Calculated properties

Q: What does B3LYP-D4/C-PCM with 12 explicit outer waters give for the aqueous species Sn(CH3N5)(OH)(H2O)2⁺ (seesaw, singlet, ligand bound by 1 ring N, protonated at ring N; ligand, in any protonation state: 5-aminotetrazolate)?
A: The average Sn–N(ring) bond length is 2.336 Å, the ⟨r(Sn–OOH)⟩ is 2.090 Å, the d_avg(Sn–OH₂) is 2.539 Å, the number of H-bonds donated to outer-shell waters is 7 and the no. of H-bonds accepted from outer H₂O is 3.